r2SCAN predicts that Sc3GaO6 [R-3] has a shear modulus G of 86 GPa and an E of 223 GPa.

r2SCAN+rVV10 gives cubic OsTeS [No. 198] a shear modulus G of 114 GPa and an E of 278 GPa.